Computed values

## low-density a-InGaZnO4 (ρ = 4.75 g/cm³), Ga atom (neighbours O at 1.83, 1.92, 1.92 and 2.06 Å; H at 1.71 Å; nearest metal Zn at 2.89 Å; 1.71 Å from the defect) at interstitial H (charge -1; as H on metal; nearest metals Ga at 1.7 Å, In at 2.0 Å, In at 2.4 Å, In at 3.2 Å and Ga at 3.4 Å)
r²SCAN results
remark: not checked against measurements; a learned potential made the glass; usually not the lowest form at this charge; without the cell's charged background, about 0.2 eV higher per unit of positive charge; with the core hole its sign may differ
ΔEB(Ga 1s, initial state) with respect to the pristine-film Ga average: -0.06 eV
initial-state Ga 1s core-level shift (CLS) from the same atom's binding energy in the pristine structure: -0.41 eV

## amorphous phase of In-Ga-Zn-O with 2:1:1 cation stoichiometry, Ga atom (bonded to 4 O; 3.86 Å from the defect) at an O vacancy holding one H (charge -1; as H on metal; the missing O was bonded to 3 In and 1 Zn; nearest metals Zn at 1.9 Å, In at 2.2 Å, In at 2.2 Å, In at 2.8 Å and Zn at 3.5 Å)
r²SCAN results
remark: not checked against measurements; a learned potential made the glass; it may ionize in a larger cell; metals trap two of the electrons, and in HSE06 such forms are almost never as stable as charge +1; without the cell's charged background, about 0.2 eV higher per unit of positive charge; with the core hole its sign may differ
ΔEB(Ga 1s, initial state) with respect to the pristine-film Ga average: -0.17 eV
initial-state Ga 1s core-level shift (CLS) from the same atom's binding energy in the pristine structure: -0.24 eV

## glassy Ga2O3, Ga atom (bonded to 4 O; 3.82 Å from the defect) at an O vacancy holding two H (charge 0; as two H on metals; the missing O was bonded to 3 Ga; nearest metals Ga at 1.8 Å, Ga at 1.8 Å, Ga at 2.5 Å, Ga at 3.1 Å and Ga at 3.5 Å)
r²SCAN results
remark: not checked against measurements; a learned potential made the glass; with the core hole its sign may differ
ΔEB(Ga 1s, initial state) with respect to the pristine-film Ga average: -0.16 eV
initial-state Ga 1s core-level shift (CLS) from the same atom's binding energy in the pristine structure: -0.12 eV

## amorphous phase of In-Ga-Zn-O with 1:3:2 cation stoichiometry, Ga atom (bonded to 4 O; 3.66 Å from the defect) at an O vacancy (charge +2; the missing O was bonded to 1 In, 1 Ga and 2 Zn; nearest metals In at 2.4 Å, Zn at 2.5 Å, Zn at 2.8 Å, Ga at 3.0 Å and Ga at 3.3 Å)
r²SCAN results
remark: not checked against measurements; a learned potential made the glass; without the cell's charged background, about 0.2 eV higher per unit of positive charge; with the core hole its sign may differ
ΔEB(Ga 1s, initial state) with respect to the pristine-film Ga average: 0.27 eV
initial-state Ga 1s core-level shift (CLS) from the same atom's binding energy in the pristine structure: 0.21 eV

## amorphous Ga-Zn oxide (Ga:Zn = 1:1), Ga atom (bonded to 4 O; 2.68 Å from the defect) at interstitial H (charge -1; as a hydroxyl; nearest metals Ga at 2.4 Å, Zn at 2.4 Å, Ga at 2.7 Å, Ga at 2.8 Å and Ga at 2.8 Å)
r²SCAN results
remark: not checked against measurements; a learned potential made the glass; metals trap two of the electrons, and in HSE06 such forms are almost never as stable as charge +1; includes a lasting rearrangement of the glass; without the cell's charged background, about 0.2 eV higher per unit of positive charge; with the core hole its sign may differ
ΔEB(Ga 1s, initial state) with respect to the pristine-film Ga average: -0.12 eV
initial-state Ga 1s core-level shift (CLS) from the same atom's binding energy in the pristine structure: 0.27 eV

## non-crystalline In-Ga oxide of metal composition In:Ga = 1:2, Ga atom (bonded to 4 O; 3.41 Å from the defect) at an O vacancy (charge 0; the missing O was bonded to 2 In and 1 Ga; nearest metals Ga at 1.6 Å, In at 1.9 Å, In at 2.4 Å, Ga at 3.0 Å and Ga at 3.4 Å)
r²SCAN results
remark: not checked against measurements; a learned potential made the glass; with the core hole its sign may differ
ΔEB(Ga 1s, initial state) with respect to the pristine-film Ga average: 0.23 eV
initial-state Ga 1s core-level shift (CLS) from the same atom's binding energy in the pristine structure: -0.03 eV

## amorphous Ga-Zn oxide (Ga:Zn = 5:1), Ga atom (bonded to 5 O; 3.77 Å from the defect) at interstitial H (charge -1; as H on metal; nearest metals Ga at 1.5 Å, Ga at 2.0 Å, Ga at 3.2 Å, Zn at 3.3 Å and Ga at 3.6 Å)
r²SCAN results
remark: not checked against measurements; a learned potential made the glass; usually not the lowest form at this charge; includes a lasting rearrangement of the glass; without the cell's charged background, about 0.2 eV higher per unit of positive charge; with the core hole its sign may differ
ΔEB(Ga 1s, initial state) with respect to the pristine-film Ga average: 0.15 eV
initial-state Ga 1s core-level shift (CLS) from the same atom's binding energy in the pristine structure: -0.36 eV

## amorphous phase of In-Ga-Zn-O with 1:3:6 cation stoichiometry, Ga atom (bonded to 4 O; 2.81 Å from the defect) at an O vacancy (charge +2; the missing O was bonded to 1 In, 2 Ga and 1 Zn; nearest metals Zn at 2.3 Å, In at 2.6 Å, Ga at 2.8 Å, Ga at 2.9 Å and Ga at 3.1 Å)
r²SCAN results
remark: not checked against measurements; a learned potential made the glass; without the cell's charged background, about 0.2 eV higher per unit of positive charge; with the core hole its sign may differ
ΔEB(Ga 1s, initial state) with respect to the pristine-film Ga average: 0.30 eV
initial-state Ga 1s core-level shift (CLS) from the same atom's binding energy in the pristine structure: -0.12 eV

## amorphous In-Ga-Zn oxide (In:Ga:Zn = 1:2:1), Ga atom (bonded to 4 O; 3.46 Å from the defect) at an O vacancy holding two H (charge 0; as two H on metals; the missing O was bonded to 1 In, 2 Ga and 1 Zn; nearest metals Ga at 1.8 Å, Ga at 2.1 Å, In at 2.1 Å, Zn at 2.6 Å and Zn at 3.6 Å)
r²SCAN results
remark: not checked against measurements; a learned potential made the glass; with the core hole its sign may differ
ΔEB(Ga 1s, initial state) with respect to the pristine-film Ga average: -0.06 eV
initial-state Ga 1s core-level shift (CLS) from the same atom's binding energy in the pristine structure: 0.05 eV

## amorphous Ga-Zn oxide (Ga:Zn = 1:2), Ga atom (bonded to 5 O; 3.50 Å from the defect) at interstitial H (charge -1; as H on metal; nearest metals Ga at 1.6 Å, Zn at 1.8 Å, Zn at 2.8 Å, Ga at 2.9 Å and Ga at 2.9 Å)
r²SCAN results
remark: not checked against measurements; a learned potential made the glass; usually not the lowest form at this charge; without the cell's charged background, about 0.2 eV higher per unit of positive charge; with the core hole its sign may differ
ΔEB(Ga 1s, initial state) with respect to the pristine-film Ga average: 0.16 eV
initial-state Ga 1s core-level shift (CLS) from the same atom's binding energy in the pristine structure: 0.01 eV

## amorphous phase of In-Ga-Zn-O with 2:2:1 cation stoichiometry, Ga atom (bonded to 4 O; 3.47 Å from the defect) at interstitial H (charge -1; as a hydroxyl; nearest metals Zn at 2.4 Å, In at 2.7 Å, In at 2.8 Å, Ga at 2.9 Å and In at 3.1 Å)
r²SCAN results
remark: not checked against measurements; a learned potential made the glass; metals trap two of the electrons, and in HSE06 such forms are almost never as stable as charge +1; without the cell's charged background, about 0.2 eV higher per unit of positive charge; with the core hole its sign may differ
ΔEB(Ga 1s, initial state) with respect to the pristine-film Ga average: -0.25 eV
initial-state Ga 1s core-level shift (CLS) from the same atom's binding energy in the pristine structure: -0.04 eV

## amorphous phase of In-Ga-Zn-O with 1:1:2 cation stoichiometry, Ga atom (bonded to 4 O; 3.98 Å from the defect) at interstitial H (charge +1; as a hydroxyl; nearest metals Zn at 2.4 Å, Zn at 2.6 Å, Zn at 2.9 Å, In at 2.9 Å and In at 3.4 Å)
r²SCAN results
remark: not checked against measurements; a learned potential made the glass; without the cell's charged background, about 0.2 eV higher per unit of positive charge; with the core hole its sign may differ
ΔEB(Ga 1s, initial state) with respect to the pristine-film Ga average: -0.03 eV
initial-state Ga 1s core-level shift (CLS) from the same atom's binding energy in the pristine structure: 0.05 eV